## PdBr2 (C2/c), at 600 K
r²SCAN+rVV10 results
median MFP of heat-carrying phonons: 3.6 nm
median group velocity of heat-carrying phonons: 1.3 km s⁻¹
median heat-carrier lifetime: 2.6 ps

## RbTbZnTe3 (Cmcm, No. 63), at 300 K
r²SCAN+rVV10 results
median MFP of heat-carrying phonons: 15 nm
median group velocity of heat-carrying phonons: 1.4 km s⁻¹
median heat-carrier lifetime: 11 ps

## CoMn(PO4)2 (P21/m, No. 11), at 300 K
r²SCAN+U results
median MFP of heat-carrying phonons: 34 nm
median group velocity of heat-carrying phonons: 3.4 km s⁻¹
median heat-carrier lifetime: 9.5 ps

## CuMgZn2Se4 (I-42m, No. 121), at 300 K
DFT (r2SCAN) results
median MFP of heat-carrying phonons: 100 nm
median group velocity of heat-carrying phonons: 2.1 km s⁻¹
median heat-carrier lifetime: 46 ps